Computed values

1. tetragonal P42/nmc phase of Hf0.5Zr0.5O2 with Y (6.25% of cation sites) and Ti (3.12% of cation sites), charge-balanced by vacancies on 1.56% of the O sublattice, fully relaxed Zr15Hf14Y2TiO63 supercell, one special quasi-random structure: PBEsol (remark: the same calculation in r2SCAN+rVV10 missed its lab check) mean static dielectric constant at fixed strain 41.1, minimum principal value of the static relative permittivity tensor at fixed strain 22.9, intermediate principal clamped static permittivity ε^S 48.5, highest principal static relative permittivity at constant strain 51.7
2. polar orthorhombic (Pca21) HfO2 with Ti on 12.5% of the cation sites, (111) film, εxx = εyy = -2%, single SQS cell (Hf28Ti4O64): PBEsol (remark: not checked against measurements) mean static dielectric constant at fixed strain 24.3, εzz^S (static, z along the film normal) 26.4, average high-frequency dielectric constant ε∞ 5.47, static k value along the long a-axis at fixed strain 21.9, static dielectric tensor component ε22 at constant strain 26.6, static k value along the polar c axis at fixed strain 24.3